{"formula": "a Se vacancy with added 2 H near the interface of amorphous Al2O3 on monolayer WSe2", "case": "1.6 Å into the monolayer WSe2 from interface 1", "xc": "HSE06+D3(BJ)", "remark": "one site in one model; includes a wider rearrangement of the stack; this method missed its lab check", "transition level above valence band of monolayer WSe2 (+2/+1) [eV]": 0.37, "transition level above valence band of monolayer WSe2 (+1/0) [eV]": 1.06, "transition level above valence band of monolayer WSe2 (0/-1) [eV]": 1.21, "transition level above valence band of monolayer WSe2 (0/-2) [eV]": 1.35, "transition level above valence band of monolayer WSe2 (-1/-2) [eV]": 1.49}
{"formula": "tungsten vacancy close to the a-HfO₂/ML-WSe₂ interface", "case": "3.2 Å deep in single-layer WSe₂ (interface 2), Se-coordinated site, CN = 6", "xc": "r²SCAN+rVV10", "remark": "one site in one model; the carrier is trapped on other atoms nearby; the same calculation in HSE06 missed its lab check", "transition level above valence band of monolayer WSe2 (0/-1) [eV]": 0.17}